r²SCAN predicts that MnRhAs [P-62m] has a theoretical density of 8.58 g/cm³, an energy above the convex hull of competing phases of -19 meV per atom, a cohesive energy E_c of 4.36 eV atom⁻¹ and a total density of states (TDOS) at E_F of 0.54 per eV per atom.